Computed values

compound	space group	theory	result
Mg2Hg2SF6	Fd-3m	r²SCAN	EFG V_zz (Mg) 0.137 ×10²¹ V/m²; η of the EFG at Mg 0.00; Mg NQCC (absolute value) 0.660 MHz; highest Mg NQR frequency 0.198 MHz; EFG V_zz (S) 0.00 ×10²¹ V/m²; EFG V_zz (F) 2.31 ×10²¹ V/m²
Ni2VTeSe2	P21/m	r2SCAN+rVV10	Ni 3d contribution to N(E_F) in states per eV per Ni atom 0.64; V 3d contribution to N(E_F) in states per eV per V atom 0.40; Te 5s contribution to N(E_F) in states per eV per Te atom 0.009; Te 5p contribution to N(E_F) in states per eV per Te atom 0.44; Se 4p contribution to N(E_F) in states per eV per Se atom 0.30